Simulation summary

| Crystal | Space group | System | Method | Remark | Bulk modulus K [GPa] |
|---|---|---|---|---|---|
| Hf4CoP | I422 | - | PET-OMat-S (machine-learned potential) | - | 132 |
| BaSrCa2Ge2 | Pmn21 | - | DFT-PBEsol | - | 34 |
| CaMgPt2O6 | R3 | - | MACE-MPA-0+D3(BJ) (machine-learned potential) | - | 172 |
| CaHgF4 | P4/mmm | m/n superlattice, m = 1, n = 1 | DFT-PBEsol | - | 94 |
| MnReAl10 | Imm2 | - | DFT-HSE06 | - | 136 |
| Ga4CO4 | Cmc2_1 | - | SevenNet-0+D3(BJ) (machine-learned potential) | - | 110 |
| Al3P2Bi | P-4m2 | - | DFT-PBEsol | - | 68 |
| Y3AuAl3Ge2 | P-62m | - | PET-MAD-S 1.6 (machine-learned potential) | - | 84 |
| Ti2MnVPt4 | Cmmm | - | SevenNet-l3i5 (machine-learned potential) | - | 181 |
| Ba2TiPdO6 | Fm-3m | - | BEEF-vdW | - | 142 |
| MgMn3SeSTe2 | Pm | - | MACE-MPA-0 (machine-learned potential) | not the ground state | 44 |
| Zr2Zn2GaAl | P-6m2 | - | PET-OMAD-S (machine-learned potential) | - | 110 |